DFT results

According to DFT-r2SCAN, the iridium palladium oxide IrPdO4 (space group Cmmm, orthorhombic) (biaxially strained by +2.25% in the (001) plane) has a longest distance from Pd to its first shell of neighbours of 2.049 Å and a strain normal to the (001) plane of -1.627 %.
According to DFT-PBEsol, B7P2As3Sb2 (space group R3m, rhombohedral) has an elastic constant C33 of 329.1 GPa, an elastic constant C44 of 105.5 GPa, a Poisson's ratio (Hill average) of 0.161, a Vickers hardness (empirical estimate) of 17.67 GPa, a longitudinal speed of sound in a polycrystal of 7.551 km/s and a transverse speed of sound in a polycrystal of 4.801 km/s.
According to WC, Ru2CoAl3 intermetallic (space group P4/mmm, tetragonal) has a volume of 13 Å³/atom.
At the rVV10 level, ScIn3Se4Te2 (space group Cm) shows a lowest optical phonon at the zone centre (negative if imaginary) of 26.27 cm⁻¹.
Experimentally, Mg3V2O8 (Cmce) has an optical gap of 3.85 eV (fundamental absorption boundary, optical absorption). According to DFT-r2SCAN, the magnesium vanadium oxide Mg3V2O8 (space group Cmce, orthorhombic) has a computed band gap of 3.7 eV.
According to DFT-r2SCAN, Rb2AcYTeS3 (space group Pm, monoclinic) has a static permittivity of 13.
According to WC, stannite Ag2ZnSnS4 (biaxially strained by +1% in the (001) plane) has an energy relative to the unstrained cell of 0.709 meV/atom and a mean in-plane stress, positive in tension of 0.526 GPa.
According to revTPSS, the rubidium potassium zinc antimonide RbKZn2Sb2 (space group P-3m1, trigonal) has a hole mass (harmonic mean over directions) of 0.104 m_e.